DFT results

Crystal	Space group	System	Functional	Remark	Result	expt.
InAlN2	I-42d	-	PBE0@PBE	-	calculated direct gap E$_{g}$,dir 2.972 eV	Al0.5In0.5N (alloy, wurtzite, P63mc): optical gap 2.56 eV (film, sputtered on sapphire, degenerate n-type 10^20-10^21 cm-3, Burstein-Moss shifted)
GaAlO$_{3}$	R32, #155	Vac$_{Ga}^{0}$ defect, 40-atom host supercell	PBE	-	total magnetic moment per cell 3 Bohr magnetons; max. atomic spin moment m$_{s}$ 0.407 Bohr magnetons	-
Cd4HgTe5	Imm2	-	PBE	-	E$_{f}$ -0.39 eV per atom	-
Sn2Pb3SSe4	Cm	In substituting for Pb (site 1 of 3), 16.7% In	r2SCAN	-	calculated energy separation between the highest filled and lowest empty states 0.000 eV	-
Al$_{5}$GaN$_{6}$	P31m, #157	-	PBEsol	-	static relative permittivity 8.9	-
Ge$_{7}$Sn	P3m1, #156	P$_{Sn}$ defect, 1 out of 4	LAK	-	calculated energy separation between the highest filled and lowest empty states 0.000 eV	-
MoPb$_{2}$	P6$_{4}$22, #181	(0001) facet, 5.0 Å thick	PBEsol	-	work function Φ 3.84 eV	-
GaAlN$_{2}$	Pmn2$_{1}$, #31	-	PBE	-	static relative permittivity 9.7	-
W3VS8	Pmm2	neutral W interstitial, 24-atom cell, from the pure elements	r2SCAN	doubtful: it includes the strain energy of another functional's geometry	formation energy E$_{f}$ 1.81 eV	-
HfZrTiSe$_{6}$	P3m1, #156	Vac$_{Hf}^{0}$ defect, 36-atom host supercell	PBE+D3(BJ)	-	mean outward relaxation of the nearest neighbours around the defect -0.038 Å; greatest distance moved by any host atom 0.071 Å	-
VTaO4	Cmmm	(010) surface, 10.1 Å film	PBE	-	work function Φ 4.88 eV	-
MoB$_{2}$	P6$_{3}$/mmc, #194	-	PBEsol	-	second-order elastic constant C$_{33}$ 886.7 GPa; second-order elastic constant C$_{44}$ 258.3 GPa; polycrystalline Poisson's ratio ν (Hill average) 0.198; isotropic aggregate V$_{P}$ 9.310 km s⁻¹; shear sound speed (polycrystalline) 5.716 km s⁻¹; elastic Debye temperature θ$_{D}$ 890.2 K	MoB2 (phase not stated): Debye temperature 534 K (calorimetric, low-temperature heat capacity)